When a sheet of monoclinic As1 Se2 (C2/m, no. 12) (5 layers) is calculated with rVV10, the mean electron effective mass is 0.19 electron masses.

When monoclinic gadolinium digermanate (C2/m, no. 12) is calculated with GGA-PBEsol (remark: doubtful), the mean electron effective mass is 1.63 electron masses.

We ran r²SCAN on Sr4ZnCdGe4O2S12 (P-4) and found that its mean electron effective mass is 0.29 electron masses.

When monoclinic Bi2 F1 In1 O4 (C2/m, no. 12) is calculated with r²SCAN, the mean electron effective mass is 0.49 electron masses.

When rhombohedral Ga1 Lu1 O3 (R-3c, no. 167) is calculated with MVS, the mean electron effective mass is 0.39 electron masses.

We ran GGA-PBEsol on Rh4P4SeS3 (R3) (remark: doubtful) and found that its mean electron effective mass is 1.09 electron masses.

When rhombohedral Cl6 In1 Li2 Rb1 (R-3, no. 148) is calculated with vdW-DF-C09, the mean electron effective mass is 0.76 electron masses.

When monoclinic Pt1 Se8 Sn2 Zr1 (C2, no. 5) is calculated with HSE, the mean electron effective mass is 0.65 electron masses.

We ran GGA-PBEsol on triclinic Fr1 Sn1 Te3 (P-1, no. 2) (remark: doubtful: it relaxed to a cell whose proportions differ from the given one's by over 8%) and found that its mean electron effective mass is 0.60 electron masses.

When a sheet of triclinic Cr1 F6 Ge2 (P-1, no. 2) (2 layers) is calculated with HISS, the mean electron effective mass is 2.02 electron masses.

When a sheet of RhTeCl (C2/m) (3 layers) is calculated with rVV10 (remark: doubtful), the mean electron effective mass is 0.68 electron masses.

When trigonal Al1 O3 Si1 (P-31m, no. 162) is calculated with r²SCAN (remark: doubtful), the mean electron effective mass is 2.43 electron masses.

When rhombohedral As2 Au3 K3 (R-3m, no. 166) is calculated with sX-LDA (remark: doubtful), the mean electron effective mass is 0.35 electron masses.

We ran GGA-PBEsol on monoclinic Ag4 Ge2 S4 Se1 Te1 (Cm, no. 8) and found that its mean electron effective mass is 0.07 electron masses.

When monoclinic Bi1 Ca1 O4 Sb1 (C2/m, no. 12) is calculated with optB88-vdW, the mean electron effective mass is 0.68 electron masses.

We ran WC on orthorhombic Hf1 O8 Si1 Sn2 (Immm, no. 71) and found that its mean electron effective mass is 0.28 electron masses.